orthorhombic TaNiAl in Cmcm, #63 by r²SCAN -> crystal density 10.64 g cm⁻³, formation energy ΔE_cp relative to the most competing phases -11 meV atom⁻¹, cohesive energy (E_coh) 5.89 eV/atom
orthorhombic LaLuOs4B4 in F222, #22 by r²SCAN -> crystal density 12.51 g cm⁻³, formation energy ΔE_cp relative to the most competing phases 42 meV atom⁻¹, cohesive energy (E_coh) 7.04 eV/atom, DOS at E_F 0.29 per eV per atom
orthorhombic K2SiAs2 in Ibam, #72 by GGA-PBE -> crystal density 2.79 g cm⁻³, cohesive energy (E_coh) 2.91 eV/atom
Cs4CaCr3Cl12 in Im-3 by r²SCAN -> crystal density 3.47 g cm⁻³, formation energy ΔE_cp relative to the most competing phases 5 meV atom⁻¹, cohesive energy (E_coh) 3.56 eV/atom
monoclinic Ho3W2B10 in C2/m, #12 by GGA-PBE -> crystal density 10.47 g cm⁻³, formation energy ΔE_cp relative to the most competing phases 104 meV atom⁻¹, DOS at E_F 0.20 per eV per atom
orthorhombic Sc4Be5Si3 in Pmm2, #25 by GGA-PBE -> crystal density 2.97 g cm⁻³, cohesive energy (E_coh) 4.53 eV/atom, DOS at E_F 0.49 per eV per atom
Na2VBr2Cl2 in Cmmm by r²SCAN+U -> crystal density 3.05 g cm⁻³, formation energy ΔE_cp relative to the most competing phases 7 meV atom⁻¹
tetragonal NbVC2 in I41/amd, #141 by r²SCAN -> crystal density 6.80 g cm⁻³, formation energy ΔE_cp relative to the most competing phases 102 meV atom⁻¹, cohesive energy (E_coh) 7.10 eV/atom, DOS at E_F 0.40 per eV per atom
trigonal CsKSnI6 in P3, #143 by r²SCAN+rVV10 -> crystal density 4.45 g cm⁻³, formation energy ΔE_cp relative to the most competing phases 51 meV atom⁻¹, cohesive energy (E_coh) 2.50 eV/atom
monoclinic ordered PI1.5Cl5.5 in Cm, #8 by r²SCAN+D4 -> crystal density 2.44 g cm⁻³
hexagonal Li6SrON2 in P-6m2, #187 by r²SCAN -> crystal density 2.80 g cm⁻³, cohesive energy (E_coh) 3.28 eV/atom
tetragonal iron oxyhydroxide (FeO(OH)) in I41md, #109 by r²SCAN -> crystal density 3.75 g cm⁻³, formation energy ΔE_cp relative to the most competing phases 104 meV atom⁻¹, cohesive energy (E_coh) 4.51 eV/atom; vs experimental value: FeO(OH) (goethite, Pnma): density 4.37 g/cm³ (from specific gravity)